DFT results

We ran r2SCAN on In₂Ga₂Al [P4/mbm] and found that its formation energy from the elements is 0.13 eV per atom.